* alpha-cristobalite SiO2 (101) (fluorine coverage: 4.9 atoms/nm²), recoil ejection of O from the surface, kick 25° from the outward normal at a random open azimuth to the O atom, which has 2 O-Si bonds to the surface and lies 1.42 Å below the highest atom, 1.63 nm² cell at 0 K: HSE06 on r²SCAN geometries (remark: not checked against measurements) frozen-atom removal energy (to take neutral O far away with every atom frozen) 9.27 eV
* [1-100](11-26) symmetric tilt GB (tilt axis, then GB plane) in hcp Re: PBEsol + Landauer transport (remark: the same calculation in r2SCAN missed its lab check) specific resistance 0.805 fΩ m², mean electron reflection probability 53.6 %, Landauer conductance per area 0.6650 ×10¹⁵ S/m²
* gas-phase dissociative ionization e⁻ + SiCl3(OMe) → SiCl3 + OCH3⁺ (rearranged) + 2 e⁻: ωB97M-V//ωB97X-D3(BJ) (remark: not checked against measurements) thermochemical threshold energy at 0 K 12.20 eV
* the gas-phase reaction Ru(chd)(CO)2 + SiH3OH → RuH(OSiH3)(chd)(CO)2, second reactant: a molecular model of a lone silanol, in its smallest model; surface modeled: silica; chd: 1,3-cyclohexadiene: transition-state theory with Eckart tunneling on PBE0-D3(BJ)//ωB97X-D3(BJ) (remark: not checked against measurements) log10 of the rate constant in cm³ molecule⁻¹ s⁻¹ (100 °C, high-pressure limit) -26.5, log10 of the rate constant in cm³ molecule⁻¹ s⁻¹ (200 °C, high-pressure limit) -24.2, log10 of the rate constant in cm³ molecule⁻¹ s⁻¹ (300 °C, high-pressure limit) -22.7, log10 of the rate constant in cm³ molecule⁻¹ s⁻¹ (400 °C, high-pressure limit) -21.5